Simulation summary

* germanium-I, point defect Pd_Ge: DFT-r2SCAN shortest Pd–Ge separation, defect charge 0 2.36 angstrom, palladium displacement from the lattice site in the 0 charge state 0.21 angstrom, shortest Pd–Ge separation, defect charge -1 2.36 angstrom, palladium displacement from the lattice site in the -1 charge state 0.13 angstrom, shortest Pd–Ge separation, defect charge -2 2.35 angstrom, palladium displacement from the lattice site in the -2 charge state 0.02 angstrom
* rutile titania (space group P42/mnm), point defect H_O: DD-RSH-CAM (remark: this method missed its lab check on levels) no-phonon line energy for hole trapping by the defect in charge state 0 3.32 eV, lattice relaxation energy for hole capture by the 0 charge state 1.13 eV, mean phonon energy of the q → q + 1 hole-capture transition with q = 0 89 meV, HR factor S, lower limit (h⁺ capture, charge state 0) 12.7, ΔE_b (classical, nonradiative hole capture, q = 0) 1.06 eV, free-to-bound emission peak (radiative hole capture, initial q = 0) 2.19 eV
* the gas-phase dissociative electron attachment e⁻ + GaCl2(Me-amd) → GaCl(Me-amd) + Cl⁻, Me-amd: N,N'-dimethylacetamidinato: B2GP-PLYP-D3(BJ)//ωB97X-D3(BJ) (remark: not checked against measurements) thermochemical onset at 0 K 1.01 eV
* gas-phase EI fragmentation pathway TiF4(OH2) + e⁻ → [TiF4]⁺ + H2O + 2e⁻: B2GP-PLYP-D3(BJ)//ωB97X-D3(BJ) (remark: not checked against measurements) thermochemical onset at 0 K 14.88 eV
* gas-phase reaction AlMe3(py) → AlMe3 + pyridine, py: pyridine: PBE0-D3(BJ) (remark: this method missed its lab check) BDE at 298 K 109.4 kJ mol⁻¹, entropy of reaction, ΔS_rxn (T = 298 K, P = 1 bar) 167 J/(mol K)
* θ-CuAl2 (101)[010] symmetric tilt grain boundary with Ni replacing Cu, boundary loaded with 1.08 solute atoms per nm²: DFT-PBEsol (remark: not checked against measurements; a lower structure of the clean boundary exists) minimum E_seg with respect to an equivalent bulk CuAl2 site (negative if bound) -0.10 eV
* fluorinated wurtzite ZnO(10-10), with 11.9 F per nm², reaction Zn(PEt3)* + 2 F* → Zn vacancy + ZnF2(PEt3)(g) at a top Zn atom (originally bonded to 4 F and 1 O), 1.34 nm² cell: HSE06-D3(BJ)//r2SCAN+rVV10 (remark: not checked against measurements; a state may be metastable; the surface is metastable, as it has a lower form) desorption energy of the etching product 3.01 eV
* rock salt AlN with Mg on 33.3% of the cation sites and Ta on 16.7% of the cation sites, stress-free, one quasi-random Al24Mg16Ta8N48 cell: r2SCAN+rVV10 average Bader charge per Al atom 2.53 e, average Bader charge per Ta atom 2.61 e, average Bader charge per Mg atom 1.71 e, average Bader charge per N atom -2.27 e
* wurtzite-structure GaN alloyed with Sc at 16.7% cation-site occupancy, Sc atoms filling entire columns along c, supercell of Ga40Sc8N48, σ_ij = 0 for all components: r2SCAN+rVV10 mean in-plane Born effective charge of Ga (plane normal to c) 2.67 e, average Born effective charge of Ga, ∥ c 2.76 e, mean in-plane Born effective charge of Sc (plane normal to c) 3.05 e, average Born effective charge of Sc, ∥ c 3.31 e, mean in-plane Born effective charge of N (plane normal to c) -2.73 e, average Born effective charge of N, ∥ c -2.85 e
* neutral Sc atom interacting with a neutral Sr atom in vacuum, lowest electronic state found, head-on collision, vs. center-of-mass energy: scalar-relativistic r2SCAN (remark: not checked against measurements) minimum internuclear distance at a collision energy of 1000 eV 0.560 angstrom, minimum internuclear distance at a collision energy of 3000 eV 0.3856 angstrom
* epitaxial Cu strained to the in-plane lattice of Al(111): r2SCAN+rVV10 (remark: this method missed its lab check on wetting) energy per atom to add ML 1, referenced to strain-free bulk metal (negative if wetting) 0.26 eV, energy cost per atom of growing monolayer 2 from strain-free bulk metal 0.20 eV, energy cost per atom of growing monolayer 3 from strain-free bulk metal 0.20 eV, formation energy of the first monolayer per unit area, from the bulk metal and the bare substrate 0.59 J m-2, −E_ads per atom for the first monolayer, relative to free atoms (positive = bound) 3.88 eV, ΔE_bury per atom (first ML beneath one substrate layer) -0.38 eV
* CH3C(O)CCHC(CCH)CH(CH)CH2/Ru(10-15): rev-vdW-DF2 (remark: this method missed its lab check) E_form (ref. CH4(g), H2O(g), H2(g)) 8.23 eV
* CaPtIn (space group Pnma), r²SCAN geometry, b < a < c setting: DFT-r2SCAN Fermi velocity averaged over the Fermi surface 6.59 ×10⁵ m/s
* Hf(NEt2)4 adsorbed on hydroxylated monoclinic ZrO2(-111), with 4.5 bridging OH per nm², coverage 0.56 per nm², reacted: HfC16H41N4 (with H from the surface, on O): RPBE-D3//r2SCAN+rVV10 (remark: not checked against measurements; other products may be lower) reactive adsorption energy relative to the gas-phase molecule (negative = exothermic) -2.18 eV
* Al(CH3)2Br/Mo(321): RPBE//rev-vdW-DF2 (remark: the same calculation in rev-vdW-DF2 missed its lab check; some starts fell apart, so it may be short-lived) adsorption energy ΔE_ads (exothermic negative) -1.53 eV, formation energy taking Al(s), HBr(g), CH4(g) and H2(g) as the reference states -1.29 eV
* SiI adsorbed on Si-terminated C54-TiSi2(111): rev-vdW-DF2 (remark: this method missed its lab check) E_form (ref. SiH4(g), HI(g), H2(g)) -1.13 eV
* monoclinic hafnia (space group P21/c), point defect La_Hf, charge +1, spin 1, about C1 symmetry, nucleus: Hf with 7 O at 2.00 to 2.31 Å, 2.11 Å from the atom with the most spin: r2SCAN on HSE06 geometries (remark: a lower, rearranged state exists) net spin within the atom's Voronoi cell -0.012 electrons
* amorphous Si3N4 with 4.3 NH2 and 4.3 NH per nm², reaction N-H* + Ru(chd)(CO)3 → N-Ru(CO)3(chd·H)* (Ru(chd)(CO)3 = tricarbonyl(1,3-cyclohexadiene)ruthenium), 1.16 nm² cell, gas at 10 Pa: transition-state theory on rev-vdW-DF2//r2SCAN+rVV10 (remark: this method missed its lab check on sticking probabilities; a lower path may exist; its edge-sharing tetrahedra may be unusually reactive; one patch of a glass that a learned potential made; the slab has a lower form; with estimated vibrations) log10 of the rate constant from the adsorbed state in s⁻¹ at 250 °C -8.1
* amorphous In-Ga oxide (In:Ga = 1:5), O atom (bonded to 3 Ga at 1.89 to 1.94 Å), defect-free, quenched sample 1: r2SCAN with semicore states (remark: such values missed their lab check; a learned potential made the glass) ¹⁷O quadrupole coupling constant (C_Q) 4.38 MHz
* zincblende SiGe, point defect F_i, alloy with ordered site occupancy, spin-only moment 0 μ_B at charge state +1, 1 μ_B at charge state 0: HISS (remark: the same atoms are lower as another defect; one charge is never the lowest (negative U); from an extrapolated curve; such barriers missed their lab check, and real ones can be far lower) classical thermal barrier for electron capture from the 1D configuration-coordinate model, starting charge state +1 0.00 eV, ΔE_b for e⁻ capture (Marcus), initial charge state +1 0.00 eV, Marcus-theory energy barrier to hole capture, initial charge 0 0.51 eV
* scission of chemisorbed SiClCH3 into adsorbed CH3 and adsorbed SiCl on CsCl-type RuSi(110) with Ru/Si termination: optB88-vdW//rev-vdW-DF2 (remark: the same calculation in rev-vdW-DF2 missed its lab check) forward barrier E_a,fwd, referenced to the adsorbed reactant 1.18 eV
* gas-phase electron-impact dissociative ionization AuO + e⁻ → O⁺ + Au + 2e⁻: B2GP-PLYP-D3(BJ)//ωB97X-D3(BJ) (remark: not checked against measurements; includes a large, rough spin-orbit shift) thermochemical onset at 0 K 15.70 eV
* wurtzite beryllia (space group P63mc), B_Be–H_i pair, charge -2, C1 symmetry, local vibrational mode: the 3rd highest of 3, a bend or wag of H across its bond to B: RPBE at r2SCAN's lattice harmonic vibrational frequency 1122 cm^-1
* gaseous IrCp(PH3)⁻, anion of: (cyclopentadienyl)(phosphine)iridium: ωB97M-V//ωB97X-D3(BJ) spin multiplicity of the ground state 2